Simulation summary

[HSE06] barium silicide (space group #191): E_form = -0.33 eV atom⁻¹ [experimental value: BaSi2 (Pnma): formation enthalpy -36.6 kcal/mol (298 K)]
[MACE-MPA-0 (machine-learned potential)] HgBeSiGeAs₄ (space group #82), m/n superlattice, m = 1, n = 1: E_form = -0.06 eV atom⁻¹
[HSE06] MoWRhCo (space group Pmmm), 2 + 2 superlattice: E_form = 0.13 eV atom⁻¹
[LDA] CsRbAg2Cd2Se4 (space group P-4m2), 1 + 1 superlattice (remark: doubtful: it includes the strain energy of another functional's geometry): E_form = -0.63 eV atom⁻¹
[LDA] ordered AlSb₀.₅As₀.₅ (space group #65), m/n superlattice, m = 1, n = 1: hole eff. mass (directional harmonic avg.) = 0.338 m0, median photon energy hν for optical transitions = 3.729 eV
[mBEEF] PdLaGe₂ (space group #63): near-Fermi-level density of states (DOS, window half-width ≈ 0.4 eV) = 0.403 states/eV per atom
[r²SCAN] ordered Ba₀.₅Sr₀.₅NiS₃ (space group #164), m/n superlattice, m = 2, n = 2: density ρ = 4.222 g cm⁻³, mean nearest-neighbour (NN) spacing = 2.467 Å, lattice constant a = 6.508 Å, c = 11.47 Å, mean Ba–neighbor distance (12 nearest neighbors) = 3.380 Å, mean Sr–neighbor distance (12 nearest neighbors) = 3.365 Å
[HSE06] Mg2SeS (space group Pmc21), 1 + 1 superlattice: mean S–neighbor distance (4 nearest neighbors) = 2.459 Å
[HSE06] BaSrZn2Si2 (space group P4mm) (remark: doubtful: it includes the strain energy of another functional's geometry): E_form = -0.38 eV atom⁻¹
[PET-OMat-S (machine-learned potential)] MoNbN₂ (space group #194): volume = 10.6 A^3/atom
[MACE-MPA-0 (machine-learned potential)] FeZr₃Hf₃Se₂ (space group #189), m/n superlattice, m = 1, n = 1: C44 = 83.16 GPa, highest Gamma-point phonon wavenumber of the calculated cell = 213.8 cm-1, Voigt-Reuss-Hill Poisson ratio ν_VRH = 0.328, polycrystalline longitudinal sound velocity = 4.669 km s⁻¹, isotropic aggregate VS = 2.365 km s⁻¹, Debye characteristic temperature from elastic data = 294.2 K
[HSE06] Ta3FeNi (space group Cmmm), 1 + 1 superlattice (remark: doubtful: it includes the strain energy of another functional's geometry): E_form = 0.02 eV atom⁻¹
[TM] Li2Au2SeS (space group C2/m), 2 + 2 superlattice: hole eff. mass (directional harmonic avg.) = 0.501 m0
[SCAN] SnNi₆Sb (space group #187), m/n superlattice, m = 1, n = 1 (remark: doubtful: it includes the strain energy of another functional's geometry): E_form = -0.12 eV atom⁻¹
[PBEsol] Sr2Y2Cu2SeSTe4 (space group Amm2): hole eff. mass (directional harmonic avg.) = 0.310 m0
[r²SCAN] Zr2Ti2Mn3Rh (space group P4/mmm), 4 + 4 superlattice (remark: doubtful): volume = 16.5 A^3/atom